| crystal | symmetry | case | theory | remark | result |
|---|---|---|---|---|---|
| sinoite (N<sub>2</sub>OSi<sub>2</sub>) | - | Si-site B adjacent to O-site F, charge -1, spin 1/2, about C1 symmetry | HSE06 | this charge is never the stable one | net unpaired spin on all boron atoms combined 0.02 electrons; net unpaired spin on all fluorine atoms combined 0.12 electrons; net unpaired spin on all nitrogen atoms combined 0.22 electrons; net unpaired spin on all oxygen atoms combined 0.04 electrons; net unpaired spin on all silicon atoms combined 0.60 electrons |
| AlGa<sub>3</sub>P<sub>4</sub> | P-43m | Ga-site Si, an ordered alloy | HSE06 | this method missed its lab check | maximum stable charge state 1 e; lowest charge state that is stable 0.00 e |
| CuAu-type As<sub>2</sub>GaIn | - | vacant In site adjacent to H in an interstitial position, In and Ga in alternate (001) planes (the real alloy is mostly random), charge -2, Cs symmetry, local vibrational mode: the 2nd highest of 3, a bend or wag of H across its bond to As | PBEsol at r²SCAN's lattice | - | ω<sub>harm</sub> (64-site cell, 1 k-point) 565 cm^-1 |
| luzonite-type AlAs<sub>4</sub>Ga<sub>3</sub> | - | Al-site Na, an ordered alloy, in the growth that favours it most, with chemical potentials relative to the elements of -0.85 eV for Na and -1.07 eV for Al | r²SCAN with HSE06 band edges | not checked against measurements | formation energy (charge 0, Fermi level at VBM) 2.77 eV; formation energy (charge -2, Fermi level at VBM) 3.84 eV |